Simulation summary

r²SCAN+rVV10 gives the reaction Ti-O + NH3 → Ti-NH2 + H-O of one molecule with one Ti-O bond in amorphous-phase TiO2 (for one 1.78 Å Ti–O bond chosen for its low-energy transition state, attacked Ti coordinated by 5 O, leaving O by 2 Ti, Ti–O–Ti angle 131°) (remark: this method missed its lab check on reaction energies; a learned potential made the glass; other bonds change too; the search is unsure in glasses with a metal; the attacked bond doesn't fully break) a product-state energy with the free molecule plus empty glass as the zero of energy (negative = more stable) of -0.17 eV.